Simulation summary

compound	space group	functional	remark	result
MgZnPbSnTe4	P2/m	PBEsol	-	average distance d_avg from Mg to the 6 nearest atoms 2.968 Å; average distance d_avg from Zn to the 6 nearest atoms 2.886 Å
Cd1 F12 Mg1 Sn2	I4/mmm	r2SCAN	doubtful	average distance d_avg from Mg to the 6 nearest atoms 2.039 Å
Mg2 Ni3 O8	C2/m	HSE06	-	average distance d_avg from Mg to the 6 nearest atoms 2.120 Å
Mg2CuF8	C2/m	PBEsol	-	average distance d_avg from Mg to the 6 nearest atoms 2.027 Å